Computed values

| Compound | Symmetry | System | Theory | Remark | Result |
|---|---|---|---|---|---|
| Cd$_{2}$LaInSi | I4mm, no. 107 | - | optB86b-vdW | - | average DOS within approximately ±0.2 eV of the Fermi level 0.573 states/eV per atom |
| Hf$_{3}$Fe$_{2}$Cu | P4/mmm, no. 123 | - | PBEsol | - | heat of formation -0.28 eV per atom |
| SrPdAs | P$\bar{6}$m2, no. 187 | constrained to the BaPdAs lattice | AM05 | - | average DOS within approximately ±0.2 eV of the Fermi level 0.507 states/eV per atom; avg. Fermi velocity v$_{F}$ 5.746 10⁵ m/s |
| Ni2SiO4 | Fd-3m | - | PBEsol | doubtful | hole effective mass (harmonic mean over directions) 1.455 m0 |
| Sr$_{2}$Au$_{6}$In | Fm$\bar{3}$m, no. 225 | - | r²SCAN-L | - | average volume per atom 24.5 Å³ per atom |
| Mg$_{3}$WN$_{4}$ | I$\bar{4}$2m, no. 121 | - | r2SCAN | - | heat of formation -1.04 eV per atom |
| Nb$_{2}$ZnAl$_{3}$ | R$\bar{3}$m, no. 166 | - | PBEsol+DMFT | - | largest persistent d-electron local moment in the paramagnet 0.055 μB; max. instantaneous d moment 1.744 μB; quasiparticle mass enhancement factor m*/m$_{b}$ 1.097 |
| CuBeSe$_{2}$ | I$\bar{4}$2d, no. 122 | uniaxial strain ε = +0.5% along [110] | r2SCAN | - | a 5.376 angstrom; c lattice constant 10.38 angstrom; ρ 5.107 g/cm³; mean nearest-neighbour distance 2.267 angstrom; shortest Cu–neighbor distance in the first coordination shell 2.372 angstrom; distance from Cu to its farthest first-shell neighbor 2.374 angstrom |
| MnIrCoGe | F$\bar{4}$3m, no. 216 | - | PBEsol | - | net magnetization 1.25 μB/atom |
| Ni$_{2}$SnSb | Amm2, no. 38 | - | PBEsol | - | average volume per atom 16.1 Å³ per atom |
| TiSe5 | Cmcm | at 1 GPa | SCAN+rVV10 | - | calculated E$_{gap}$ 0.00 eV |
| Ru$_{7}$Ge$_{4}$ | Imm2, no. 44 | - | MACE-MPA-0 (machine-learned potential) | - | Hill-averaged shear modulus G$_{H}$ 70.58 GPa; isotropic Young's modulus in the Voigt–Reuss–Hill (VRH) scheme 189.1 GPa; Poisson's ratio (Hill) 0.340; isotropic aggregate V$_{P}$ 5.295 km s⁻¹; speed of sound (shear waves, polycrystal) 2.607 km s⁻¹; θ$_{D}$ from the mean sound velocity 357.3 K |
| ZrPd$_{2}$Cu | I4/mmm, no. 139 | - | LDA | - | average DOS within approximately ±0.2 eV of the Fermi level 0.393 states/eV per atom; avg. Fermi velocity v$_{F}$ 5.142 10⁵ m/s |
| Sn$_{2}$Si$_{5}$C | I$\bar{4}$, no. 82 | (001) plane strained biaxially by +2.4% | r2SCAN | - | ΔE vs. the undeformed cell 10.76 meV per atom; average of the two in-plane principal stresses (tension taken as positive) 3.521 GPa |
| Pt$_{3}$AuZn$_{4}$ | P4/mmm, no. 123 | - | MACE-MPA-0 (machine-learned potential) | - | bulk modulus 153 GPa |
| GaBP$_{2}$ | P3m1, no. 156 | (11$\bar{2}$0) plane strained biaxially by +0.8% | HSE06 | - | calculated E$_{gap}$ 0.89 eV |
| C6H9AlF3NO | P21/c | - | r²SCAN+D3(BJ) | doubtful: two programs disagree under rVV10 | a 7.716 angstrom; c lattice constant 13.98 angstrom; conventional unit cell angle β 90.73 ° |
| SnSi$_{3}$O$_{8}$ | Immm, no. 71 | [100] axis strained by -2.25%, remaining dimensions unchanged | MACE-MPA-0 (machine-learned potential) | - | ΔE vs. the undeformed cell 8.981 meV per atom; applied uniaxial stress (σ > 0 for tension) -14.21 GPa |
| Ba$_{5}$Pt$_{2}$Sn | I4/mcm, no. 140 | - | PBEsol | - | elastic modulus C$_{44}$ 14.92 GPa; Poisson's ratio (Hill) 0.322; isotropic aggregate V$_{P}$ 2.532 km s⁻¹; speed of sound (shear waves, polycrystal) 1.297 km s⁻¹; θ$_{D}$ from the mean sound velocity 132.2 K |
| LaLuSb$_{2}$ | P4/mmm, no. 123 | - | r2SCAN | - | heat of formation -1.31 eV per atom |
| ReMoO$_{6}$ | P4/mmm, no. 123 | - | r2SCAN | doubtful | heat of formation -1.86 eV per atom |
| BaCa$_{3}$O$_{4}$ | Cmmm, no. 65 | - | r2SCAN | - | average electron effective mass 0.57 m0 |
| C$_{16}$H$_{8}$N$_{2}$ | P$\bar{1}$, no. 2 | under 1 GPa pressure | LDA | - | calculated smallest direct gap 1.464 eV |
| U$_{2}$Co$_{3}$Al | P6$_{3}$/mmc, no. 194 | - | SevenNet-0 (machine-learned potential) | - | frequency of the lowest Γ-point optical mode (negative values denote imaginary frequencies) 28.26 cm^-1 |